First-principles data

Compound, System, Functional, Remark, "Cl 2p3/2 BE (vs. E_vac of the adsorbate-free surface, one-point calibration to experiment) [eV]"
amorphous HfO2 with 6.7 OH groups/nm², "Cl atom (bonded to Si; one of 3 alike) of intact adsorbed Si2Cl6, at a coverage of 0.84/nm²", PBEsol ΔSCF on r2SCAN+rVV10 geometries, "its lab check passed, but had no case like this; one small patch, and a learned potential made the glass; at best metastable, as a reacted form is lower", 203.83